Calculated properties

We ran PBEsol on eta-Sn4Au (Ccce, no. 68) (+0.8% biaxial strain parallel to (001)) and found that its mean density of states in a window of roughly ±0.2 eV centred on EF is 0.450 states/eV per atom, its strain energy per atom is 1.045 meV/atom and its mean biaxial stress (tension positive) is 0.749 GPa.
When MnV2 (I4/mmm, no. 139) (-1.5% (110) biaxial strain, out-of-plane dimension fixed) is calculated with HISS, the lowest zone-center optical phonon frequency (negative if imaginary) is 276.8 cm-1.
We ran MS2 on VRhBa2O6 (Fm-3m, no. 225) and found that its theoretical VBM–CBM gap is 0.83 eV.
We ran r²SCAN+rVV10 on WS2 (P63/mmc, no. 194) (fixed WSe2 cell) and found that its nearest-neighbor distance averaged over all atoms is 2.440 angstrom and its mean bond length between the S site and its 3 nearest neighbours is 2.440 angstrom.
When AlIn3SbP3 (Pmm2, no. 25) is calculated with r²SCAN0+SOC, the V/N is 26.0 Å³ per atom.
When Zn3CdSe2Te2 (Cm, no. 8) is calculated with HSE06, the formation energy per atom is -0.71 eV atom⁻¹.
When ScSbFe2O6 (R3, no. 146) is calculated with PET-OMat-S (machine-learned potential) (remark: not the ground state), the C44 is 70.28 GPa, the Hill-averaged Poisson ratio is 0.311, the longitudinal wave velocity of the polycrystalline aggregate is 6.913 km/s, the isotropic aggregate VS is 3.623 km/s and the elastic Debye temperature θD is 530.9 K.
When SnAgCuY2 (Amm2, no. 38) is calculated with vdW-DF3-opt2, the formation energy per atom is -0.50 eV atom⁻¹.
When Na3ZnF6 (C2/m) is calculated with vdW-DF-C09, the formation energy per atom is -2.53 eV atom⁻¹.
We ran r²SCAN+rVV10 on Ta5Ti (C2/m, no. 12) and found that its V/N is 17.7 Å³ per atom.
When TiW (Amm2) is calculated with HSEsol, the theoretical VBM–CBM gap is 0.00 eV.
When BaNiGa (P-6m2) is calculated with r2SCAN, the V/N is 25.2 Å³ per atom.